First-principles data

When Sr4Pt2Au (R-3m) is calculated with PET-OMAD-S (machine-learned potential), the volume per atom is 28.0 Å³ per atom.

When the point defect Sb_Pt in 1T-PtTe2 (1 of 9 replaced) is calculated with LDA (remark: doubtful: it includes the strain energy of another functional's geometry), the substitution energy E_sub is 1.65 eV.

When the neutral point defect V_Ni in Ni2ZnAl2 (P-3m1) (30-atom supercell, referenced to the pure elements) is calculated with r2SCAN, the energy of formation is 1.56 eV.

When Cu2SnS3 (Imm2) is calculated with LDA, the DOS within ~0.2 eV of E_F is 0.071 states/eV per atom.